Computed values

| formula | theory | remark | result |
|---|---|---|---|
| bilayer with ZrSe2 on top of MoTeS | r²SCAN+rVV10 | - | interlayer adhesion energy 15.7 meV/Å²; separation between the two sheets 3.35 Å; dipole-induced potential step at the interface -0.00260 eV |
| ZrO2(101) [P42/nmc] on top of InSiTe3(0001) [P-31m] | r²SCAN+rVV10 | - | work of separation 0.322 J/m2; shortest interatomic distance across the interface 3.23 Å; interfacial dipole shift 0.612 eV |
| antiperovskite Mg3PN | r²SCAN | - | magnetic moment 0.00 μB/atom |
| Im-3m Nb(110) on P63mc AlN(10-10) | r²SCAN+rVV10 with HSE06 band edges | this method failed a lab check: a barrier's change between two metals on one substrate | n-type SBH 2.54 eV; p-type SBH 3.11 eV |
| ZrGe2/InAs(110) Schottky contact | r²SCAN with HSE06 band edges | this method failed a lab check: a barrier's change between two contacts on one III–V crystal; this method failed a lab check: a barrier's change between two nitrides or other such compounds on Si or Ge | n-type SBH -0.415 eV; p-type SBH 0.665 eV |
| Au/InGaAs2(110) Schottky contact | r²SCAN with HSE06 band edges | this method failed a lab check: a barrier's change between two contacts on one III–V crystal; this method failed a lab check: a barrier's change between two nitrides or other such compounds on Si or Ge | n-type SBH 0.174 eV; p-type SBH 0.345 eV |
| ZnTe(110) [F-43m] on top of Te(10-10) [P3121], fit 2 | r²SCAN+rVV10 | - | work of separation 0.196 J/m2; shortest interatomic distance across the interface 3.56 Å; interfacial dipole shift -0.0611 eV |
| Fd-3m LaRu2(110) on F-43m ZnS(110) | r²SCAN+rVV10 | this method failed a lab check: work of separation | work of separation 1.90 J/m2 |